Q: What does HSE give for a (11-20)-oriented surface of BiAuPd<sub>4</sub>Mg<sub>2</sub> (space group R-3m, No. 166) (6.8 Å slab)?
A: The calculated band gap is 0.0 eV.

Q: What does HSE give for SnBa<sub>4</sub>S<sub>5</sub> (space group I4/m, No. 87)?
A: The calculated band gap is 2.4 eV.

Q: What does GGA-PBEsol give for a (0001)-oriented surface of In<sub>3</sub>Mg<sub>2</sub> (space group R-3m, No. 166) (12.2 Å slab)?
A: The calculated band gap is 0.0 eV.

Task: estimate the HISS result for a (001)-oriented surface of In<sub>2</sub>AuPd<sub>8</sub> (space group C2/m, No. 12) (12.1 Å slab).
Answer: calculated band gap 0.0 eV